* AuPdLaGe2 in P4/nmm: DFT (r2SCAN) plasma energy ħω_p 4.97 eV, square root of the mean-square Fermi velocity 7.23 ×10⁵ m/s, bulk resistivity × electron mean free path 15.0 ×10⁻¹⁶ Ω m², minimum plasma frequency 3.99 eV, maximum plasma energy ħω_p 5.40 eV, electrical resistivity times electron mean free path (ρ·λ) for transport along the best axis 12.9 ×10⁻¹⁶ Ω m²
* Cu3PtSr2As4 in P-4m2: DFT (r2SCAN) small-sphere absorption in water over the 400–700 nm range 22 μm²/μm³, small-sphere absorption in water over the 700–1350 nm range 8.6 μm²/μm³
* In2Ba3Te6 in C2/c: r2SCAN+rVV10 DOS-weighted average of E − E_VBM over occupied Te 5s states -10.12 eV, tellurium 5p occupation number per atom 4.9, DOS-weighted average of E − E_VBM over occupied Te 5p states -1.53 eV
* GaAg in R-3m: DFT (r2SCAN) plasma energy ħω_p 8.04 eV, square root of the mean-square Fermi velocity 12.4 ×10⁵ m/s, bulk resistivity × electron mean free path 9.77 ×10⁻¹⁶ Ω m², minimum plasma frequency 7.65 eV, maximum plasma energy ħω_p 8.22 eV, electrical resistivity times electron mean free path (ρ·λ) for transport along the best axis 9.38 ×10⁻¹⁶ Ω m²
* Cd2(HF2)(PF6)F2 in P-1: DFT (r2SCAN) cell volume per atom 11 Å^3/atom
* CuLa5S8 in I-4: DFT (r2SCAN) ΔEf -2.2 eV atom⁻¹
* InScY2 in Imm2: DFT (r2SCAN) reflectance at a wavelength of 450 nm 47 %, reflectance at a wavelength of 550 nm 55 %, reflectance at a wavelength of 633 nm 51 %, reflectance at a wavelength of 650 nm 51 %
* Ba3Zn2Ga9 in Immm: DFT (r2SCAN) average net Bader charge per Ba atom 1.15 e, average net Bader charge per Zn atom -0.10 e, average net Bader charge per Ga atom -0.36 e
* Zn5Au5La2 in Pmmm: DFT (r2SCAN) DOS at the Fermi level 0.54 per eV per atom
* WYbBa2O6 in P-1: r2SCAN+U distance between the nearest tungsten and oxygen atoms 1.95 Å, distance between the nearest ytterbium and oxygen atoms 2.23 Å, distance between the nearest barium and oxygen atoms 2.90 Å
* Pt4IrTi5 in P4/mmm: DFT (r2SCAN) average net Bader charge per Ti atom 1.43 e, average net Bader charge per Ir atom -1.56 e, average net Bader charge per Pt atom -1.40 e
* In3Sr4 in R-3: DFT (r2SCAN) interband contribution to ε2 at 3 eV 5.9, interband contribution to ε2 at 5 eV 3.8
* Tc2BaO8 in C2/m: hybrid DFT (HSE06) computed direct band gap 4.72 eV, computed Eg (with SOC) 4.58 eV
* In7Au4La3 in C2/m: DFT (r2SCAN) second-order elastic constant C46 -1.4 GPa
* Bi8Te9 in R-3m: r2SCAN+rVV10 centre of gravity of the occupied Te 5p states with respect to the Fermi energy -2.94 eV
* C7H8MnO7 in P3221: r2SCAN+rVV10 largest magnetic moment from the spin density integrated over an atomic sphere 4.09 Bohr magnetons